| formula | case | functional | remark | result |
|---|---|---|---|---|
| amorphous-phase In2O3 | O atom (bonded to 4 In at 2.09 to 2.23 Å), non-defective cell, melt-quench realization 4 | LAK on r2SCAN geometries | such values missed their lab check; a learned potential made the glass; the sign means little, as η is near 1 | nuclear quadrupole coupling constant C_Q of ¹⁷O -0.82 MHz |
| amorphous In-Ga-Zn oxide (In:Ga:Zn = 1:1:2) | O atom (bonded to 1 In, 1 Ga and 1 Zn; 3.02 Å from the defect) at interstitial H (charge -1; as H on metal; nearest metals Zn at 1.7 Å, Zn at 1.8 Å, Ga at 2.2 Å, Zn at 2.9 Å and Zn at 3.1 Å) | DFT-r2SCAN | such values missed their lab check; a learned potential made the glass; usually not the lowest form at this charge; includes a lasting rearrangement of the glass | nuclear quadrupole coupling constant C_Q of ¹⁷O 5.27 MHz; η (EFG) 0.21 |